When La replacing Ga (LaGa) in GaP (neutral, 1e20 defects/cm³) is calculated with PBEsol (partly with r²SCAN force constants) + T-matrix and Boltzmann transport (remark: the same calculation in r2SCAN missed its lab check; from a small supercell, whose images affect the defect strongly; rough, as an atom is too loosely held to be harmonic), the mean phonon-defect scattering rate (0.5 THz) is 0.61 ns⁻¹, the mean phonon-defect scattering rate (1 THz) is 210 ns⁻¹, the mean phonon-defect scattering rate (1.5 THz) is 17 ns⁻¹, the mean phonon-defect scattering rate (2 THz) is 60 ns⁻¹ and the mean phonon-defect scattering rate (3 THz) is 72 ns⁻¹. We ran PBEsol (partly with r²SCAN force constants) + T-matrix and Boltzmann transport on Ir replacing Ga (IrGa) in GaN (charge +2, no free-carrier scattering, 1e20 defects/cm³) (remark: the same calculation in r2SCAN missed its lab check on dopants that give free carriers; the defect's scattering is probably a little low; from a small supercell, whose images affect the defect strongly) and found that its mean phonon-defect scattering rate (1 THz) is 0.26 ns⁻¹, its mean phonon-defect scattering rate (1.5 THz) is 2.3 ns⁻¹, its mean phonon-defect scattering rate (2 THz) is 28 ns⁻¹, its mean phonon-defect scattering rate (3 THz) is 120 ns⁻¹, its mean phonon-defect scattering rate (4 THz) is 46 ns⁻¹ and its mean phonon-defect scattering rate (6 THz) is 64 ns⁻¹. When W replacing Al (WAl) in AlN (charge +3, no free-carrier scattering, 1e20 defects/cm³) is calculated with r²SCAN + T-matrix and Boltzmann transport (remark: this method missed its lab check on dopants that give free carriers; the defect's scattering is probably a little low), the mean phonon-defect scattering rate (2 THz) is 7.8 ns⁻¹, the mean phonon-defect scattering rate (3 THz) is 140 ns⁻¹, the mean phonon-defect scattering rate (4 THz) is 440 ns⁻¹, the mean phonon-defect scattering rate (6 THz) is 140 ns⁻¹, the mean phonon-defect scattering rate (8 THz) is 150 ns⁻¹ and the mean phonon-defect scattering rate (12 THz) is 200 ns⁻¹. We ran r²SCAN + T-matrix and Boltzmann transport on B on As's site in zinc-blende InAs (F-43m) (charge -2, no free-carrier scattering, 1e20 defects/cm³) (remark: this method missed its lab check on dopants that give free carriers; the defect's scattering is probably a little low; the host's gap nearly or wholly closes in this functional) and found that its mean phonon-defect scattering rate (0.5 THz) is 0.046 ns⁻¹, its mean phonon-defect scattering rate (1 THz) is 1.2 ns⁻¹, its mean phonon-defect scattering rate (1.5 THz) is 22 ns⁻¹ and its mean phonon-defect scattering rate (2 THz) is 66 ns⁻¹. We ran PBEsol (partly with r²SCAN force constants) + T-matrix and Boltzmann transport on Sb replacing Ga (SbGa) in GaAs (charge +2, no free-carrier scattering, 1e20 defects/cm³) (remark: the same calculation in r2SCAN missed its lab check on dopants that give free carriers; the defect's scattering is probably a little low; the change in the bonds probably reaches beyond the atoms calculated; from a small supercell, whose images affect the defect strongly) and found that its mean phonon-defect scattering rate (0.5 THz) is 0.015 ns⁻¹, its mean phonon-defect scattering rate (1 THz) is 0.33 ns⁻¹, its mean phonon-defect scattering rate (1.5 THz) is 3.2 ns⁻¹, its mean phonon-defect scattering rate (2 THz) is 35 ns⁻¹, its mean phonon-defect scattering rate (3 THz) is 20 ns⁻¹ and its mean phonon-defect scattering rate (4 THz) is 13 ns⁻¹. We ran r²SCAN + T-matrix and Boltzmann transport on C on In's site in zinc-blende InP (F-43m) (neutral, 1 unpaired electron, C relaxed off the site, 1e20 defects/cm³) (remark: this method missed its lab check; leaves out scattering by the defect's spin or reorientation) and found that its mean phonon-defect scattering rate (0.5 THz) is 0.089 ns⁻¹, its mean phonon-defect scattering rate (1 THz) is 2.2 ns⁻¹, its mean phonon-defect scattering rate (1.5 THz) is 25 ns⁻¹, its mean phonon-defect scattering rate (2 THz) is 61 ns⁻¹ and its mean phonon-defect scattering rate (3 THz) is 120 ns⁻¹. When Co replacing Al (CoAl) in corundum (Al2O3) (neutral, 1e20 defects/cm³) is calculated with HSE06 (partly with r²SCAN force constants) + T-matrix and Boltzmann transport (remark: the same calculation in r2SCAN missed its lab check), the mean phonon-defect scattering rate (2 THz) is 0.16 ns⁻¹, the mean phonon-defect scattering rate (3 THz) is 0.89 ns⁻¹, the mean phonon-defect scattering rate (4 THz) is 3.1 ns⁻¹, the mean phonon-defect scattering rate (6 THz) is 19 ns⁻¹, the mean phonon-defect scattering rate (8 THz) is 31 ns⁻¹ and the mean phonon-defect scattering rate (12 THz) is 47 ns⁻¹. We ran PBEsol (partly with r²SCAN force constants) + T-matrix and Boltzmann transport on Ge replacing Al (GeAl) in AlSb (charge +1, no free-carrier scattering, 1e20 defects/cm³) (remark: the same calculation in r2SCAN missed its lab check on dopants that give free carriers; the defect's scattering is probably a little low) and found that its mean phonon-defect scattering rate (0.5 THz) is 0.016 ns⁻¹, its mean phonon-defect scattering rate (1 THz) is 0.39 ns⁻¹, its mean phonon-defect scattering rate (1.5 THz) is 6.2 ns⁻¹, its mean phonon-defect scattering rate (2 THz) is 21 ns⁻¹ and its mean phonon-defect scattering rate (3 THz) is 5.9 ns⁻¹. When a substitutional vanadium atom in C (Fd-3m) (charge -1, 2 unpaired electrons, no free-carrier scattering, 1e20 defects/cm³) is calculated with r²SCAN + T-matrix and Boltzmann transport (remark: this method missed its lab check on dopants that give free carriers; leaves out scattering by the defect's spin or reorientation), the mean phonon-defect scattering rate (4 THz) is 1.8 ns⁻¹, the mean phonon-defect scattering rate (6 THz) is 59 ns⁻¹, the mean phonon-defect scattering rate (8 THz) is 310 ns⁻¹, the mean phonon-defect scattering rate (12 THz) is 76 ns⁻¹, the mean phonon-defect scattering rate (16 THz) is 170 ns⁻¹ and the mean phonon-defect scattering rate (24 THz) is 120 ns⁻¹. We ran HSE06 (partly with r²SCAN force constants) + T-matrix and Boltzmann transport on the Fe interstitial (Fe_i) in Ge (charge +1, 3 unpaired electrons, no free-carrier scattering, 1e20 defects/cm³) (remark: the same calculation in r2SCAN missed its lab check on dopants that give free carriers; leaves out scattering by the defect's spin or reorientation; rough, as its electronic state depends on the k-points; rough, as an atom is too loosely held to be harmonic) and found that its mean phonon-defect scattering rate (0.5 THz) is 0.055 ns⁻¹, its mean phonon-defect scattering rate (1 THz) is 3.5 ns⁻¹, its mean phonon-defect scattering rate (1.5 THz) is 85 ns⁻¹, its mean phonon-defect scattering rate (2 THz) is 39 ns⁻¹, its mean phonon-defect scattering rate (3 THz) is 41 ns⁻¹ and its mean phonon-defect scattering rate (4 THz) is 45 ns⁻¹. We ran r²SCAN + T-matrix and Boltzmann transport on As replacing B (AsB) in c-BN (neutral, 1e20 defects/cm³) (remark: this method missed its lab check) and found that its mean phonon-defect scattering rate (3 THz) is 1.3 ns⁻¹, its mean phonon-defect scattering rate (4 THz) is 5.7 ns⁻¹, its mean phonon-defect scattering rate (6 THz) is 200 ns⁻¹, its mean phonon-defect scattering rate (8 THz) is 350 ns⁻¹, its mean phonon-defect scattering rate (12 THz) is 250 ns⁻¹ and its mean phonon-defect scattering rate (16 THz) is 170 ns⁻¹. When Zr replacing Si (ZrSi) in 3C-SiC (neutral, 1e20 defects/cm³) is calculated with r²SCAN + T-matrix and Boltzmann transport (remark: this method missed its lab check), the mean phonon-defect scattering rate (2 THz) is 0.83 ns⁻¹, the mean phonon-defect scattering rate (3 THz) is 8.3 ns⁻¹, the mean phonon-defect scattering rate (4 THz) is 120 ns⁻¹, the mean phonon-defect scattering rate (6 THz) is 170 ns⁻¹, the mean phonon-defect scattering rate (8 THz) is 98 ns⁻¹ and the mean phonon-defect scattering rate (12 THz) is 62 ns⁻¹. When La replacing Mg (LaMg) in MgO (charge +1, no free-carrier scattering, 1e20 defects/cm³) is calculated with HSE06 (partly with r²SCAN force constants) + T-matrix and Boltzmann transport (remark: the same calculation in r2SCAN missed its lab check on dopants that give free carriers; the defect's scattering is probably a little low), the mean phonon-defect scattering rate (2 THz) is 3.2 ns⁻¹, the mean phonon-defect scattering rate (3 THz) is 55 ns⁻¹, the mean phonon-defect scattering rate (4 THz) is 420 ns⁻¹, the mean phonon-defect scattering rate (6 THz) is 94 ns⁻¹, the mean phonon-defect scattering rate (8 THz) is 170 ns⁻¹ and the mean phonon-defect scattering rate (12 THz) is 240 ns⁻¹. We ran r²SCAN + T-matrix and Boltzmann transport on Na on Ga's site in β-Ga2O3 (C2/m) (octahedral Ga site, charge -2, no free-carrier scattering, 1e20 defects/cm³) (remark: this method missed its lab check on dopants that give free carriers; the defect's scattering is probably a little low; the longest shear waves are probably too slow) and found that its mean phonon-defect scattering rate (1 THz) is 0.32 ns⁻¹. We ran PBEsol (partly with r²SCAN force constants) + T-matrix and Boltzmann transport on Ta replacing Zn (TaZn) in GaInZnO4 (R3m) (ordered model, charge +3, no free-carrier scattering, 1e20 defects/cm³) (remark: the same calculation in r2SCAN missed its lab check on dopants that give free carriers; the defect's scattering is probably a little low; the real, disordered material conducts heat much less well) and found that its mean phonon-defect scattering rate (0.5 THz) is 0.11 ns⁻¹, its mean phonon-defect scattering rate (1 THz) is 2.0 ns⁻¹, its mean phonon-defect scattering rate (1.5 THz) is 15 ns⁻¹, its mean phonon-defect scattering rate (2 THz) is 180 ns⁻¹, its mean phonon-defect scattering rate (3 THz) is 83 ns⁻¹ and its mean phonon-defect scattering rate (4 THz) is 100 ns⁻¹. We ran HSE06 (partly with r²SCAN force constants) + T-matrix and Boltzmann transport on P replacing In (PIn) in bixbyite In2O3 (C2-symmetric In site, charge +2, no free-carrier scattering, 1e20 defects/cm³) (remark: the same calculation in r2SCAN missed its lab check on dopants that give free carriers; the defect's scattering is probably a little low) and found that its mean phonon-defect scattering rate (0.5 THz) is 0.33 ns⁻¹, its mean phonon-defect scattering rate (1 THz) is 5.7 ns⁻¹, its mean phonon-defect scattering rate (1.5 THz) is 37 ns⁻¹, its mean phonon-defect scattering rate (2 THz) is 150 ns⁻¹, its mean phonon-defect scattering rate (3 THz) is 180 ns⁻¹ and its mean phonon-defect scattering rate (4 THz) is 150 ns⁻¹. We ran HSE06 (partly with r²SCAN force constants) + T-matrix and Boltzmann transport on Al replacing Hf (AlHf) in monoclinic HfO2 (P2_1/c) (charge -1, no free-carrier scattering, 1e20 defects/cm³) (remark: the same calculation in r2SCAN missed its lab check on dopants that give free carriers; the defect's scattering is probably a little low; the host's anharmonic force constants fit less well than usual) and found that its mean phonon-defect scattering rate (1.5 THz) is 3.5 ns⁻¹, its mean phonon-defect scattering rate (2 THz) is 12 ns⁻¹, its mean phonon-defect scattering rate (3 THz) is 57 ns⁻¹, its mean phonon-defect scattering rate (4 THz) is 69 ns⁻¹, its mean phonon-defect scattering rate (6 THz) is 72 ns⁻¹ and its mean phonon-defect scattering rate (8 THz) is 120 ns⁻¹. When Hf on Zn's site in wurtzite ZnO (P63mc) (charge +2, no free-carrier scattering, 1e20 defects/cm³) is calculated with PBEsol (partly with r²SCAN force constants) + T-matrix and Boltzmann transport (remark: the same calculation in r2SCAN missed its lab check on dopants that give free carriers; the defect's scattering is probably a little low; the change in the bonds probably reaches beyond the atoms calculated), the mean phonon-defect scattering rate (1.5 THz) is 100 ns⁻¹, the mean phonon-defect scattering rate (2 THz) is 38 ns⁻¹, the mean phonon-defect scattering rate (3 THz) is 51 ns⁻¹ and the mean phonon-defect scattering rate (4 THz) is 38 ns⁻¹. When Be on B's site in zinc-blende BP (F-43m) (charge -1, no free-carrier scattering, 1e20 defects/cm³) is calculated with PBEsol (partly with r²SCAN force constants) + T-matrix and Boltzmann transport (remark: the same calculation in r2SCAN missed its lab check on dopants that give free carriers), the mean phonon-defect scattering rate (1.5 THz) is 0.018 ns⁻¹, the mean phonon-defect scattering rate (2 THz) is 0.056 ns⁻¹, the mean phonon-defect scattering rate (3 THz) is 0.30 ns⁻¹, the mean phonon-defect scattering rate (4 THz) is 1.1 ns⁻¹, the mean phonon-defect scattering rate (6 THz) is 14 ns⁻¹ and the mean phonon-defect scattering rate (8 THz) is 54 ns⁻¹. We ran PBEsol (partly with r²SCAN force constants) + T-matrix and Boltzmann transport on Cu replacing Al (CuAl) in AlAs (charge -2, no free-carrier scattering, 1e20 defects/cm³) (remark: the same calculation in r2SCAN missed its lab check on dopants that give free carriers; the defect's scattering is probably a little low) and found that its mean phonon-defect scattering rate (0.5 THz) is 0.015 ns⁻¹, its mean phonon-defect scattering rate (1 THz) is 0.35 ns⁻¹, its mean phonon-defect scattering rate (1.5 THz) is 5.3 ns⁻¹, its mean phonon-defect scattering rate (2 THz) is 90 ns⁻¹, its mean phonon-defect scattering rate (3 THz) is 53 ns⁻¹ and its mean phonon-defect scattering rate (4 THz) is 48 ns⁻¹. We ran HSE06 (partly with r²SCAN force constants) + T-matrix and Boltzmann transport on interstitial Cu in zinc-blende GeSi (F-43m) (ordered model, charge +1, no free-carrier scattering, 1e20 defects/cm³) (remark: the same calculation in r2SCAN missed its lab check on dopants that give free carriers; the real, disordered material conducts heat much less well) and found that its mean phonon-defect scattering rate (0.5 THz) is 0.012 ns⁻¹, its mean phonon-defect scattering rate (1 THz) is 0.38 ns⁻¹, its mean phonon-defect scattering rate (1.5 THz) is 9.9 ns⁻¹, its mean phonon-defect scattering rate (2 THz) is 230 ns⁻¹, its mean phonon-defect scattering rate (3 THz) is 54 ns⁻¹ and its mean phonon-defect scattering rate (4 THz) is 49 ns⁻¹. We ran HSE06 (partly with r²SCAN force constants) + T-matrix and Boltzmann transport on B on Ga's site in zinc-blende GaSb (F-43m) (neutral, 1e20 defects/cm³) (remark: the same calculation in r2SCAN missed its lab check) and found that its mean phonon-defect scattering rate (0.5 THz) is 0.034 ns⁻¹, its mean phonon-defect scattering rate (1 THz) is 0.74 ns⁻¹, its mean phonon-defect scattering rate (1.5 THz) is 12 ns⁻¹, its mean phonon-defect scattering rate (2 THz) is 51 ns⁻¹ and its mean phonon-defect scattering rate (3 THz) is 61 ns⁻¹. When N replacing P (NP) in B3 AlP (neutral, 1e20 defects/cm³) is calculated with r²SCAN + T-matrix and Boltzmann transport (remark: this method missed its lab check), the mean phonon-defect scattering rate (1 THz) is 0.029 ns⁻¹, the mean phonon-defect scattering rate (1.5 THz) is 0.20 ns⁻¹, the mean phonon-defect scattering rate (2 THz) is 0.88 ns⁻¹, the mean phonon-defect scattering rate (3 THz) is 7.9 ns⁻¹, the mean phonon-defect scattering rate (4 THz) is 37 ns⁻¹ and the mean phonon-defect scattering rate (6 THz) is 130 ns⁻¹. We ran r²SCAN + T-matrix and Boltzmann transport on the Cu interstitial (Cu_i) in Si (charge +1, no free-carrier scattering, 1e20 defects/cm³) (remark: this method missed its lab check on dopants that give free carriers; rough, as an atom is too loosely held to be harmonic) and found that its mean phonon-defect scattering rate (1 THz) is 0.33 ns⁻¹, its mean phonon-defect scattering rate (1.5 THz) is 7.9 ns⁻¹, its mean phonon-defect scattering rate (2 THz) is 510 ns⁻¹, its mean phonon-defect scattering rate (3 THz) is 18 ns⁻¹, its mean phonon-defect scattering rate (4 THz) is 56 ns⁻¹ and its mean phonon-defect scattering rate (6 THz) is 73 ns⁻¹.